DFT results

r2SCAN run on MgZnTe2 in I-42d finished: total magnetic moment per atom = 0.00 Bohr magnetons per atom
r2SCAN run on KLuSe2 in I4_1/amd, without spin polarization finished: V/N = 27.3 Å³/atom